Simulation summary

Al2AuCu9 (P-3m1) was studied in WC (remark: doubtful: it includes the strain energy of another functional's geometry), where its enthalpy of mixing ΔH_mix from the Pm-3m end members AuCu3 and AlCu3 equals 12.53 meV atom⁻¹.